Simulation summary

When Ca<sub>3</sub>Pt<sub>2</sub> [P-3m1] is calculated with DFT-r2SCAN, the computed bandgap is 0.0 eV.
When C<sub>14</sub>H<sub>8</sub>N<sub>2</sub>S<sub>2</sub> [P2<sub>1</sub>/c] is calculated with r2SCAN+rVV10, the main component V<sub>zz</sub> of the EFG tensor at N is -7.71 ×10²¹ V/m², the EFG asymmetry parameter η at the N site is 0.04, the magnitude of e²qQ/h at the N site is 3.81 MHz, the position of the highest-frequency peak in the nitrogen NQR spectrum is 2.90 MHz, the main component V<sub>zz</sub> of the EFG tensor at S is 16.6 ×10²¹ V/m² and the EFG asymmetry parameter η at the S site is 0.71.